Compound & Symmetry & Functional & Mean distance from the Y site to its 4 nearest neighbours [Å] \\
\hline
GaInN5ScY2 & Cm, no. 8 & DFT-r2SCAN & 2.249 \\